Calculated properties

[r²SCAN+rVV10] KInBr2 (Fm-3m, no. 225): magnetic moment = 0.00 Bohr magnetons per atom